DFT results

Crystal	Space group	Functional	Remark	Result
YNiMn	Pmma	MACE-MPA-0 (machine-learned potential)	doubtful: it relaxed to a cell whose proportions differ from the given one's by over 8%	Hill shear modulus 35.15 GPa; VRH Young's modulus 92.57 GPa; isotropic Poisson ratio (VRH) 0.317; longitudinal acoustic velocity (polycrystalline average) 4.567 km/s; transverse acoustic velocity v_T in polycrystalline form 2.365 km/s; Debye temperature from elastic constants 301.6 K
CaAgAs	P63mc	SevenNet-l3i5 (machine-learned potential)	-	Hill shear modulus 23.16 GPa; VRH Young's modulus 60.77 GPa; C11 111.1 GPa; C12 69.62 GPa; C13 32.09 GPa; C33 52.66 GPa